titanium aluminide (TiAl) in P-6m2, hexagonal, (0001) biaxial strain, ε∥ = +2%, ε⊥ = 0; PET-OMat-S (machine-learned potential) (remark: without LO-TO splitting); highest phonon wavenumber at q = 0 (without LO–TO splitting): 339 cm⁻¹
wurtzite cadmium sulfide, uniaxial [11-20] strain of -2.4%; GGA-PBEsol (remark: doubtful); ε∞ (isotropic average): 6.299; isotropically averaged refractive index n(λ → ∞): 2.510; vs measured: unstrained CdS (wurtzite, P63mc): electronic permittivity = 5.32 (298 K), refractive index = 2.529
La3N3O4Ti2 in I-4m2, tetragonal; DFT-LDA; computed VBM–CBM gap: 0.9 eV
HfZrN2 in C2/m; PET-OMat-S (machine-learned potential); modulus of rigidity (Hill average): 132.3 GPa; E_VRH: 335.9 GPa; Hill-averaged Poisson ratio: 0.270; longitudinal sound speed in the polycrystalline material: 6.355 km/s; polycrystalline transverse sound velocity: 3.568 km/s; elastic Debye temperature θD: 517.9 K
scandium thiophosphate (ScPS4) in I-4, tetragonal; DFT-LDA; static dielectric constant: 16
Mn2Ti in P6_3/mmc, hexagonal; revPBE; density of states within about 0.4 eV of the Fermi energy: 1.277 states/eV per atom
cubic barium zirconate, +2.4% [111] uniaxial strain, lateral dimensions fixed; GGA-PBEsol; electron band mass: 0.48 m0
HfO4Sn in Cmmm, orthorhombic, under biaxial strain of +3% in the (001) plane; r²SCAN; ε∞ (isotropic average): 4.287
O6Sn2TiZr in Amm2, orthorhombic, under biaxial strain of -0.75% in the (001) plane; GGA-PBE; E_strained − E_unstrained: 1.341 meV/atom; average in-plane stress (σxx + σyy)/2 (tensile > 0): -1.840 GPa
L11 CuPt, with the lattice vectors of NiPt; GGA-PBE; density of states within about 0.2 eV of the Fermi energy: 0.423 states/eV per atom; Fermi velocity averaged over the Fermi surface: 7.363 10⁵ m/s
Cd2STe in P3m1, trigonal, under biaxial strain of -0.75% in the (0001) plane; SCAN; E_strained − E_unstrained: -0.266 meV/atom; average in-plane stress (σxx + σyy)/2 (tensile > 0): -0.724 GPa
I6ZnZr in R3, rhombohedral; GLLB-SC; computed VBM–CBM gap: 2.4 eV
CGePb2 in P3m1, trigonal; GGA-PBE; formation enthalpy: 1.0 eV/atom
MoS2Te2Ti, isolated sheet; GGA-PBE (remark: doubtful); workfunction: 4.8 eV
Co5Fe2Pt3 in P3m1, trigonal; WC; density of states within about 0.2 eV of the Fermi energy: 1.150 states/eV per atom; spin polarization near the Fermi level: -54.00 %; maximum site-projected spin moment: 2.513 μ_B
c-hafnium oxide, at 3 gigapascals; MS2; hole conductivity effective mass (directional harmonic mean): 0.702 m0